Simulation summary

- amorphous SiO2 slab terminated by 4.1 F per nm², reaction F* + BuSH → SBu* + HF (BuSH = butanethiol), 1.45 nm² cell: r2SCAN+rVV10 (remark: one patch of a glass that a learned potential made; the slab has a lower form) length of the new S-Si bond in the product 2.09 Å